[PBEsol] Sc2CoIn (space group P4/mmm), -0.5% equibiaxial strain in (100): lowest Γ-point phonon frequency excluding acoustic modes (imaginary reported as negative) = 104.5 cm⁻¹
[PBEsol] SrYAu2Zn2 (space group P-3m1): lowest Γ-point phonon frequency excluding acoustic modes (imaginary reported as negative) = 62.06 cm⁻¹, phonon contribution to the basal-plane electrical resistivity at 300 K = 19.44 uOhm cm, phonon-induced electrical resistivity in the c direction at 300 K = 74.04 uOhm cm, electron-phonon mass enhancement parameter λ = 0.439, electron mean free path at 300 K = 5.822 nm
[PBEsol] GaAlNAs (space group P2221): lowest Γ-point phonon frequency excluding acoustic modes (imaginary reported as negative) = 90.75 cm⁻¹, electron-phonon mass enhancement parameter λ = 0.460, electron mean free path at 300 K = 8.886 nm
[PBEsol] YRu2P2 (space group I4/mmm), [100]–[001] shear strain: +2.25%: lowest Γ-point phonon frequency excluding acoustic modes (imaginary reported as negative) = 115.1 cm⁻¹